Calculated properties

formula	case	functional	remark	result
aqueous Si–O cleavage of Si(OH)2F-OH by the H3PO4/H3O⁺ pair	3 further explicit waters, etchant at 1 mol/L, its parts already together, associative path	PBE0-D3(BJ)/SMD//B3LYP-D4	this method missed its lab check	ΔGRC relative to isolated reactants (T = 25 °C) 14.3 kJ mol⁻¹; G_rel of the 1st TS (forming Si–O bond, 25 °C, zero at separated reactants) 48.7 kJ mol⁻¹; relative Gibbs energy of intermediate 1 (adduct, 25 °C, separated reactants = 0) 32.1 kJ mol⁻¹; relative free energy of the second transition structure (H transfer) at 25 °C, with the sum of the isolated reactants set to zero 40.4 kJ mol⁻¹; relative Gibbs energy of the adduct INT2 (25 °C, separated reactants as zero) 32.3 kJ mol⁻¹; ΔG(separated reactants → adduct IM3) at 25 °C 29.1 kJ mol⁻¹
wet chemical oxidation of the Si-Si bond in silicon (cluster model Si(SiH3)F2-SiH3) by aqueous HO2⁻	1 further explicit water, etchant at 1 mol/L, multistep oxidation	ωB97M-V/SMD//B3LYP-D4	this method missed its lab check; with so few waters the separated reactants lie too high, so the etchant seems too reactive	ΔGRC relative to isolated reactants (T = 25 °C) 17.7 kJ mol⁻¹; relative Gibbs energy of intermediate 1 (adduct, 25 °C, separated reactants = 0) 5.6 kJ mol⁻¹; Gibbs energy of the second transition state relative to the separated reactants, Si–O forms and Si–O breaks, 25 °C 9.2 kJ mol⁻¹; second-intermediate Gibbs free energy relative to the reactant asymptote, bond whole, 25 °C -6.6 kJ mol⁻¹; Gibbs energy of the third transition state relative to the separated reactants (Si-O forms and Si-O breaks, 25 °C) 2.6 kJ/mol; ΔG(separated reactants → adduct IM3) at 25 °C -59.0 kJ mol⁻¹
Ge-Ge bond oxidation by aqueous peracetic acid (Ge cluster model Ge(GeH3)(OH)F-GeH3)	3 further explicit waters, etchant at 1 mol/L, multistep oxidation	ωB97M-V/C-PCM//B3LYP-D4	this method missed its lab check	ΔGRC relative to isolated reactants (T = 25 °C) 32.0 kJ mol⁻¹; G_rel of the 1st TS (Ge–O formation with 3-fold H transfer, 25 °C, separated reactants as reference) 70.6 kJ mol⁻¹; Gibbs free energy of the intermediate (adduct) relative to the separated reactants at 25 °C 44.3 kJ mol⁻¹; Gibbs free energy of the product complex relative to the separated reactants at 25 °C -356.0 kJ mol⁻¹
cleavage of the Zr–O bond of the zirconium silicate cluster model Zr(OSiH3)2(OH)-OSiH3 by HF2⁻ in water	3 further explicit waters, etchant at 1 mol/L, a path on which the metal first binds the new group	r2SCAN-D4/SMD//B3LYP-D4	this method missed its lab check; includes the metal's uptake of water; the metal may hold too few waters; forms with a further bridge, which can be much lower, were left out	ΔGRC relative to isolated reactants (T = 25 °C) -42.4 kJ mol⁻¹; ΔG‡ of the first step (concerted Zr–F formation and Zr–O cleavage) measured from the separated reactants at 25 °C 6.1 kJ mol⁻¹; free energy of intermediate 1 (bond not yet cleaved, new ligand other than water bound to the metal) at 25 °C with respect to the separated reactants -75.1 kJ mol⁻¹; free energy of the second transition state with respect to the isolated reactants, Zr–F bond making and Zr–O bond breaking, 25 °C -35.1 kJ mol⁻¹; Gibbs free energy of the second intermediate (bond intact, new non-water ligand on the metal) relative to the separated reactants at 25 °C -100.1 kJ mol⁻¹; Gibbs free energy of TS3 (H transfer) relative to the separated reactants at 25 °C -72.0 kJ mol⁻¹
aqueous oxidation of the Ge-Ge bond of Ge(OGeH3)2(GeH3)-GeH3 (a cluster model of germanium under its native oxide) by peracetic acid	3 further explicit waters, etchant at 1 mol/L, multistep oxidation	ωB97M-V/SMD//B3LYP-D4	this method missed its lab check	ΔGRC relative to isolated reactants (T = 25 °C) 12.9 kJ mol⁻¹; G_rel of the 1st TS (Ge–O formation with 4-fold H transfer, 25 °C, separated reactants as reference) 73.1 kJ mol⁻¹; Gibbs free energy of the intermediate (adduct) relative to the separated reactants at 25 °C 26.7 kJ mol⁻¹; Gibbs free energy of the product complex relative to the separated reactants at 25 °C -372.6 kJ mol⁻¹
aqueous cleavage of the Si-O bond of Si(OH)3-OC(O)CH3 (a cluster model of deposited SiO2) by HF with H3O⁺	3 further explicit waters, etchant at 1 mol/L, its parts already together, associative path	ωB97M-V/C-PCM//B3LYP-D4	this method missed its lab check	ΔGRC relative to isolated reactants (T = 25 °C) 23.0 kJ mol⁻¹; ΔG_TS1 referenced to the separate reactants (Si–F bond making and H transfer, T = 25 °C) 51.9 kJ mol⁻¹; Gibbs free energy of the intermediate (adduct) relative to the separated reactants at 25 °C 8.2 kJ mol⁻¹; Gibbs free energy of the product complex relative to the separated reactants at 25 °C -11.3 kJ mol⁻¹
the aqueous cleavage of the Si-Cl bond of Si(SiH3)3-Cl (a cluster model of silicon after a halogen's etch) by water	4 further explicit waters, in pure water, associative path	PBE0-D3(BJ)/SMD//B3LYP-D4	this method missed its lab check	ΔGRC relative to isolated reactants (T = 25 °C) 29.9 kJ mol⁻¹; G_rel of the 1st TS (forming Si–O bond, 25 °C, zero at separated reactants) 33.7 kJ mol⁻¹; Gibbs free energy of the intermediate (adduct) relative to the separated reactants at 25 °C 26.2 kJ mol⁻¹; ΔG(separated reactants → TS2) for Si–Cl bond cleavage with transfer of hydrogen at 25 °C 25.3 kJ mol⁻¹; Gibbs free energy of the product complex relative to the separated reactants at 25 °C 2.5 kJ mol⁻¹
the aqueous cleavage of the Mo-N bond of MoO2(OH)-NHMoO2OH (a cluster model of the oxidised surface of a nitride of Mo) by HCl	3 further explicit waters, etchant at 1 mol/L, its parts already together, a path on which the metal first binds the new group	ωB97M-V/C-PCM//B3LYP-D4	this method missed its lab check; includes the metal's uptake of water; the metal may hold too few waters; forms with a further bridge, which can be much lower, were left out	ΔGRC relative to isolated reactants (T = 25 °C) -54.3 kJ mol⁻¹; G_rel of the 1st TS (forming Mo–Cl bond, 25 °C, zero at separated reactants) -25.4 kJ mol⁻¹; free energy at 25 °C of the intermediate with the bond unbroken and a new non-aqua ligand on the metal centre, relative to the isolated reactants -46.1 kJ mol⁻¹; ΔG(separated reactants → TS2) for Mo–N bond cleavage with transfer of hydrogen at 25 °C -19.6 kJ mol⁻¹; Gibbs free energy of the product complex relative to the separated reactants at 25 °C -112.9 kJ mol⁻¹
hydrolytic cleavage of the Si-O bond in aqueous Si(CH3)(OH)2-OH (a cluster representing a low-k OSG dielectric)	3 further explicit waters, in pure water, associative path	ωB97M-V/C-PCM//B3LYP-D4	this method missed its lab check	ΔGRC relative to isolated reactants (T = 25 °C) 11.0 kJ mol⁻¹; Gibbs free energy of the intermediate (adduct) relative to the separated reactants at 25 °C 120.3 kJ mol⁻¹; Gibbs free energy of the product complex relative to the separated reactants at 25 °C 10.8 kJ mol⁻¹
breaking of the Zr-O bond in a cluster model of ZrO2, Zr(OH)3-OZr(OH)3, on reaction with H3PO4 in the aqueous phase	no further explicit waters, etchant at 1 mol/L, a path on which the metal first binds the new group	LC-ωPBE-D3(BJ)/SMD//B3LYP-D4	this method missed its lab check; includes the metal's uptake of water; the metal may hold too few waters; forms with a further bridge, which can be much lower, were left out	ΔGRC relative to isolated reactants (T = 25 °C) -25.4 kJ mol⁻¹; free energy of intermediate 1 (bond not yet cleaved, new ligand other than water bound to the metal) at 25 °C with respect to the separated reactants -34.0 kJ mol⁻¹; Gibbs free energy of the second intermediate (bond intact, new non-water ligand on the metal) relative to the separated reactants at 25 °C -76.5 kJ mol⁻¹; Gibbs free energy of TS3 (H transfer) relative to the separated reactants at 25 °C -52.8 kJ mol⁻¹; G(INT3) − G(separated reactants) at 25 °C with the bond intact and a new non-water group bound to the metal -53.1 kJ mol⁻¹; G(TS4) − G(separated reactants) for Zr–O bond formation at 25 °C -49.1 kJ mol⁻¹
aqueous cleavage of the Ge-Ge bond of Ge(OGeH3)(GeH3)2-GeH3 (a cluster model of germanium under its native oxide) by F⁻	3 further explicit waters, etchant at 1 mol/L, direct path with no adduct	r2SCAN-D4/SMD//B3LYP-D4	this method missed its lab check	ΔGRC relative to isolated reactants (T = 25 °C) 26.9 kJ mol⁻¹; Gibbs free energy of the intermediate (bond cleaved, new group on the central atom) relative to the separated reactants at 25 °C 112.2 kJ mol⁻¹; ΔG‡ of TS2 (Ge–O bond making with H transfer, 25 °C) measured from the separated reactants 121.5 kJ mol⁻¹; Gibbs free energy of the product complex relative to the separated reactants at 25 °C 50.0 kJ mol⁻¹
rupture of the Si–N linkage of Si(NH2)3–NH2 (a molecular model of silicon nitride) on reaction with the F⁻ ion in water	4 further explicit waters, etchant at 1 mol/L, associative path	DLPNO-CCSD(T)/CBS//B3LYP-D4 plus ωB97M-V/SMD solvation	this method missed its lab check	ΔGRC relative to isolated reactants (T = 25 °C) 24.8 kJ mol⁻¹; G_rel of the 1st TS (forming Si–F bond, 25 °C, zero at separated reactants) 58.1 kJ mol⁻¹; relative Gibbs energy of intermediate 1 (adduct, 25 °C, separated reactants = 0) 44.1 kJ mol⁻¹; relative free energy of the second transition structure (H transfer) at 25 °C, with the sum of the isolated reactants set to zero 49.8 kJ mol⁻¹; relative Gibbs energy of the adduct INT2 (25 °C, separated reactants as zero) 30.6 kJ mol⁻¹; ΔG(separated reactants → adduct IM3) at 25 °C 31.3 kJ mol⁻¹
aqueous Ti-O scission with OH⁻ as the etching species (Ti(OH)F2-OTi(OH)3 cluster for TiO2)	3 further explicit waters, etchant at 1 mol/L, hydrolysis	r2SCAN-D4/SMD//B3LYP-D4	this method missed its lab check; includes the metal's uptake of water; the metal may hold too few waters; forms with a further bridge, which can be much lower, were left out	ΔGRC relative to isolated reactants (T = 25 °C) -76.7 kJ mol⁻¹; ΔG(separated reactants → TS) at 25 °C for Ti–O rupture -33.2 kJ mol⁻¹; Gibbs free energy of the product complex relative to the separated reactants at 25 °C -45.9 kJ mol⁻¹
the aqueous cleavage of the Ge-Ge bond of GeH2(OH)-GeH3 (a cluster model of germanium) by acid hydrolysis with H3O⁺	3 further explicit waters, etchant at 1 mol/L, direct path with no adduct	LC-ωPBE-D3(BJ)/SMD//B3LYP-D4	this method missed its lab check; probably too high, as the hydronium must stay beside the bond	ΔGRC relative to isolated reactants (T = 25 °C) 21.1 kJ mol⁻¹; Gibbs energy of the transition state relative to the separated reactants (Ge-O forming, Ge-Ge breaking and H transfer, 25 °C) 194.6 kJ mol⁻¹; Gibbs free energy of the product complex relative to the separated reactants at 25 °C 22.1 kJ mol⁻¹
the aqueous cleavage of the Si-H bond of Si(GeH3)3-H (a cluster model of SiGe) by F⁻ with NH4⁺	3 further explicit waters, etchant at 1 mol/L, its parts already together, associative path	PBE0-D3(BJ)/SMD//B3LYP-D4	this method missed its lab check	ΔGRC relative to isolated reactants (T = 25 °C) 23.2 kJ mol⁻¹; G_rel of the 1st TS (forming Si–F bond, 25 °C, zero at separated reactants) 80.1 kJ mol⁻¹; Gibbs free energy of the intermediate (adduct) relative to the separated reactants at 25 °C 60.3 kJ mol⁻¹; ΔG(separated reactants → TS2) for Si–H bond cleavage with transfer of H at 25 °C 101.6 kJ mol⁻¹; Gibbs free energy of the product complex relative to the separated reactants at 25 °C 13.7 kJ mol⁻¹
the aqueous cleavage of the Si-O bond of SiF3-OZr(OH)3 (a cluster model of a silicate of Zr) by HF	3 further explicit waters, etchant at 1 mol/L, associative path	ωB97M-V/SMD//B3LYP-D4	this method missed its lab check; includes the metal's uptake of water; the metal may hold too few waters; forms with a further bridge, which can be much lower, were left out	ΔGRC relative to isolated reactants (T = 25 °C) -46.0 kJ mol⁻¹; G_rel of the 1st TS (forming Si–F bond, 25 °C, zero at separated reactants) -35.0 kJ mol⁻¹; relative Gibbs energy of intermediate 1 (adduct, 25 °C, separated reactants = 0) -61.8 kJ mol⁻¹; G(TS2, 2 H transfers) − G(separated reactants) at 25 °C -17.2 kJ mol⁻¹; relative Gibbs energy of the adduct INT2 (25 °C, separated reactants as zero) -44.6 kJ mol⁻¹; G(TS3, Si-O forming) − G(separated reactants) at 25 °C -31.5 kJ mol⁻¹